Q: What does harmonic transition-state theory on optB88-vdW//rev-vdW-DF2 give for Rh(CH2CHCH2)3_ads → Rh(CH2CHCH2)2_ads + CH2CHCH2_ads on the Rh(111) slab (areal density of preadsorbed CH2CHCH2 = 1.9 nm⁻²) (1.57 nm² cell) (remark: the same calculation in rev-vdW-DF2 missed its lab check on clean surfaces' barriers; the barrier may be far too high, as the path may not begin at the reactant's lowest pose; DFT didn't follow the whole path; may be too fast, as any rise to the separated fragments isn't counted)?
A: The log10 of the forward rate constant in s⁻¹ (200 °C) is 5.8, the log10 of the forward rate constant in s⁻¹ (300 °C) is 7.1 and the log10 of the forward rate constant in s⁻¹ (400 °C) is 8.0.

Q: What does harmonic transition-state theory on r2SCAN+rVV10//rev-vdW-DF2 give for the reaction CH3CH2I* → CH3CHI* + H* on Mo(110) precovered with 2.3 (Cp) per nm² (1.75 nm² cell) (remark: the same calculation in rev-vdW-DF2 missed its lab check on clean surfaces' barriers; only an estimate, as no saddle converged; may be too fast, as any rise to the separated fragments isn't counted; a reactant or product has no intact minimum; further bonds break past the saddle)?
A: The log10 of the forward rate constant in s⁻¹ (200 °C) is 11.4, the log10 of the forward rate constant in s⁻¹ (300 °C) is 11.5 and the log10 of the forward rate constant in s⁻¹ (400 °C) is 11.6.